Simulation summary

Within r²SCAN, Fe incorporated on the Rh sublattice (Fe_{Rh}) in tetragonal VRh2Ga (#139) (substituted fraction x = 1/16) is found to have a cell length a of 3.959 Å, a lattice constant c of 6.898 Å, an average distance from the dopant site to its 12 nearest neighbors of 2.666 Å and a change in average atomic volume of -0.465 %.
Sn incorporated on the W sublattice (SnW) in hP12-WB2 (substituted fraction x = 1/16) was studied in r²SCAN, where its cell length a equals 3.008 Å, its lattice constant c equals 14.17 Å, its average distance from the dopant site to its 10 nearest neighbors equals 2.487 Å and its change in average atomic volume equals 1.290 %.